{"compound": "C2/m Al2O3(100) on Fm-3m Rh(110)", "method": "r2SCAN+rVV10", "remark": "this method missed its lab check", "optical dielectric constant of the film along the surface normal": 3.02}
{"compound": "R-3c Ga2O3(0001)/P4/mmm TiAl(101) stack", "method": "r2SCAN+rVV10", "remark": "carriers leaked into the film; this method missed its lab check", "optical dielectric constant of the film along the surface normal": 3.98}